amorphous SiO2 with 2.1 OSiMe3 and 2.1 OH per nm², C atom (in C5H8O2; bonded to H and 2 C) of reacted acetylacetone (enol) (turned into C6H11O2 (with CH3 from the slab, on Si)), coverage 0.69 per nm² / r2SCAN ΔSCF on r2SCAN+rVV10 geometries (remark: not checked against measurements; one small patch, and a learned potential made the glass; the surface is metastable, as it has a lower form; other products may be lower) / C 1s CLS vs. gaseous acetylacetone (C site bonded to H and 2 C) -1.42 eV / initial-state part of the C 1s shift (relative to C bonded to H and 2 C in gaseous Hacac) -0.63 eV / final-state (screening) part of the C 1s shift (relative to C bonded to H and 2 C in gaseous Hacac) -0.79 eV
hydroxylated ($\bar{1}$11) surface of monoclinic HfO$_2$ with 2.3 terminal and 2.3 bridging OH groups per nm², C atom (bonded to 3 H and N; one of 8 alike) of intact adsorbed Hf(NMe2)4, surface coverage 0.76 nm⁻² / HSE06 ΔSCF on r2SCAN+rVV10 geometries (remark: not checked against measurements; at best metastable, as a reacted form is lower) / core-level shift of C 1s, referenced to C bonded to 3 H and N in isolated Hf(NMe2)4, mean of 8 such atoms -0.71 eV
hydroxylated alpha-phase Al$_2$O$_3$ (0001) with 15.3 × 10¹⁴ bridging OH groups per cm², C atom (in C4H10O2Si; bonded to 3 H and C; one of 2 alike) of the adsorbed product of the step O-H* + O-Si(OEt)3* → (O)2Si(OEt)2* + EtOH (earlier: Si(OEt)4 binds at O-H and loses OEt as EtOH), surface coverage 0.73 nm⁻² / HSE06 ΔSCF on r2SCAN+rVV10 geometries (remark: not checked against measurements; the product may have lower forms) / core-level C 1s binding-energy shift relative to C bonded to 3 H and C in gaseous Si(OEt)4 -1.00 eV
clean W(110), C atom (bonded to 2 H and C, and to 3 W of the surface; one of 2 alike) of intact adsorbed (2,4-dimethylpentadienyl)(ethylcyclopentadienyl)ruthenium, surface coverage 0.88 nm⁻² / RPBE ΔSCF on r2SCAN+rVV10 geometries (remark: not checked against measurements; partly dissociated, with a bond stretched by over 18%) / core-level C 1s binding-energy shift (relative to C bonded to 2 H, C and Ru in gaseous Ru(EtCp)(dmpd), after adding the adsorbate-free surface's work function) 0.21 eV
clean Ru(0001), C atom (bonded to 3 H and Zn; one of 2 alike) of intact adsorbed ZnMe2, surface coverage 0.99 nm⁻² / r2SCAN ΔSCF on r2SCAN+rVV10 geometries (remark: not checked against measurements; at best metastable, as a reacted form is lower) / ΔBE(C 1s) + Φ(adsorbate-free surface), relative to C coordinated to 3 H and one Zn in gaseous ZnMe2 -1.29 eV / initial-state part of the C 1s shift (relative to C bonded to 3 H and Zn in gaseous ZnMe2, after adding the adsorbate-free surface's work function) 1.73 eV / final-state (screening) part of the C 1s shift (relative to C bonded to 3 H and Zn in gaseous ZnMe2, after adding the adsorbate-free surface's work function) -3.02 eV
clean Mo(110), C atom (in CH3O; bonded to 3 H and O) of reacted Si(nPr)(OMe)3 (split into C5H13O2Si (on Mo) and CH3O (on Mo)), surface coverage 0.65 nm⁻² / PBEsol ΔSCF on r2SCAN+rVV10 geometries (remark: not checked against measurements; other products may be lower) / core-level C 1s binding-energy shift (relative to C bonded to 3 H and O in gaseous Si(nPr)(OMe)3, a mean over 3 such atoms, after adding the adsorbate-free surface's work function) -1.31 eV